DFT results

Task: estimate the r²SCAN result for LaPtAu in Imm2.
Answer: color coordinate L* 71, CIELAB red-green coordinate a* 1, CIELAB b* -4 and metric chroma C*$_{ab}$ 4

Task: estimate the r²SCAN result for La1 Ni3 in R$\bar{3}$m, #166.
Answer: color coordinate L* 81, CIELAB red-green coordinate a* 2, CIELAB b* 3 and metric chroma C*$_{ab}$ 3

Task: estimate the r²SCAN+rVV10 result for Ba2 Bi1 Pd4 Sb3 in P$\bar{4}$m2, #115.
Answer: color coordinate L* 71, CIELAB red-green coordinate a* 14, CIELAB b* 21 and metric chroma C*$_{ab}$ 25

Task: estimate the r²SCAN+rVV10 result for Sn4SbTe3 in I4/mmm.
Answer: color coordinate L* 88, CIELAB red-green coordinate a* 2, CIELAB b* -1 and metric chroma C*$_{ab}$ 3

Task: estimate the r²SCAN result for Ca1 Ni2 Si3 in Cmcm, #63.
Answer: color coordinate L* 78, CIELAB red-green coordinate a* 0.00, CIELAB b* 6 and metric chroma C*$_{ab}$ 6

Q: What does r²SCAN give for In1 Pd2 Ta1 in P4/mmm, #123?
A: The color coordinate L* is 75, the CIELAB red-green coordinate a* is 2, the CIELAB b* is 6 and the metric chroma C*$_{ab}$ is 7.

Task: estimate the r²SCAN result for Al5 Ru6 Si1 in Cmmm, #65.
Answer: color coordinate L* 58, CIELAB red-green coordinate a* 17, CIELAB b* -14 and metric chroma C*$_{ab}$ 22

Q: What does r²SCAN give for C2 Yb1 in I4/mmm, #139?
A: The color coordinate L* is 61, the CIELAB red-green coordinate a* is 6, the CIELAB b* is 27 and the metric chroma C*$_{ab}$ is 27.

Q: What does r²SCAN give for Fe5 Rh3 in Cmmm, #65?
A: The color coordinate L* is 79, the CIELAB red-green coordinate a* is 1, the CIELAB b* is -3 and the metric chroma C*$_{ab}$ is 3.

Task: estimate the r²SCAN result for Sc2Zn in Pnma.
Answer: color coordinate L* 76, CIELAB red-green coordinate a* 2, CIELAB b* -1 and metric chroma C*$_{ab}$ 2

Task: estimate the r²SCAN result for B1 Mn2 Pt6 in Fm$\bar{3}$m, #225.
Answer: color coordinate L* 83, CIELAB red-green coordinate a* -2, CIELAB b* 5 and metric chroma C*$_{ab}$ 5

Q: What does r²SCAN+rVV10 give for Sr2PdAs2 in C2/m?
A: The color coordinate L* is 67, the CIELAB red-green coordinate a* is -1, the CIELAB b* is -2 and the metric chroma C*$_{ab}$ is 2.

Q: What does r²SCAN+rVV10 give for Ir1 La3 N1 Se1 in P2$_1$/m, #11?
A: The color coordinate L* is 62, the CIELAB red-green coordinate a* is 1, the CIELAB b* is -6 and the metric chroma C*$_{ab}$ is 6.

Task: estimate the r²SCAN result for Sc2Ag4Zn5 in Fmmm.
Answer: color coordinate L* 81, CIELAB red-green coordinate a* 3, CIELAB b* 7 and metric chroma C*$_{ab}$ 7

Q: What does r²SCAN give for Cu1 Ge4 Pd3 Y2 in P$\bar{4}$m2, #115?
A: The color coordinate L* is 74, the CIELAB red-green coordinate a* is 8, the CIELAB b* is 6 and the metric chroma C*$_{ab}$ is 10.

Q: What does r²SCAN give for Ir3Zn4 in P63/m?
A: The color coordinate L* is 82, the CIELAB red-green coordinate a* is -1, the CIELAB b* is 4 and the metric chroma C*$_{ab}$ is 4.

Task: estimate the r²SCAN result for Ir3 Mo4 Rh2 in C2/m, #12.
Answer: color coordinate L* 85, CIELAB red-green coordinate a* 1, CIELAB b* 1 and metric chroma C*$_{ab}$ 1

Q: What does r²SCAN give for O4 Rh1 Ru1 in Cmmm, #65?
A: The color coordinate L* is 61, the CIELAB red-green coordinate a* is 13, the CIELAB b* is -5 and the metric chroma C*$_{ab}$ is 14.

Task: estimate the r²SCAN result for In1 P3 in R$\bar{3}$m, #166.
Answer: color coordinate L* 73, CIELAB red-green coordinate a* 2, CIELAB b* 4 and metric chroma C*$_{ab}$ 4

Q: What does r²SCAN give for Ir1 Sn1 Y2 in P4/mmm, #123?
A: The color coordinate L* is 76, the CIELAB red-green coordinate a* is 5, the CIELAB b* is 0.00 and the metric chroma C*$_{ab}$ is 5.

Task: estimate the r²SCAN result for Rh1 Sn4 in Ccce, #68.
Answer: color coordinate L* 83, CIELAB red-green coordinate a* 0.00, CIELAB b* -1 and metric chroma C*$_{ab}$ 1

Q: What does r²SCAN give for Ga1 Hf1 Ir1 Rh1 in I$\bar{4}$m2, #119?
A: The color coordinate L* is 74, the CIELAB red-green coordinate a* is 2, the CIELAB b* is 1 and the metric chroma C*$_{ab}$ is 2.

Task: estimate the r²SCAN result for B4 Nb1 Ti1 in P6/mmm, #191.
Answer: color coordinate L* 76, CIELAB red-green coordinate a* 6, CIELAB b* 2 and metric chroma C*$_{ab}$ 6

Task: estimate the r²SCAN result for Th2CoNi in P21/m.
Answer: color coordinate L* 82, CIELAB red-green coordinate a* 0.00, CIELAB b* 2 and metric chroma C*$_{ab}$ 2